Calculated properties

[r2SCAN+rVV10] bare W(110), reaction C2H5S* → C2H5* + S* at a full inhibitor layer of diethyl disulfide (bound by Et2S2 → 2 C2H5S*; 2.7 per nm²), 1.48 nm² cell: q_Bader of the reacting W atom at the transition state = 0.32 e, q_Bader of the reacting C atom at the transition state = -0.22 e, q_Bader of the reacting S atom at the transition state = -0.74 e